DFT results

r²SCAN run on Mo substituting for Si at the (112)[1-10] symmetric tilt grain boundary in C11b MoSi2, 1.22 solute atoms per nm² finished: closest Mo-Si approach = 2.39 Å, closest Mo-Mo approach = 2.59 Å, Mo solute Bader net charge = 0.36 e, expansion normal to the boundary relative to the clean boundary = 0.02 Å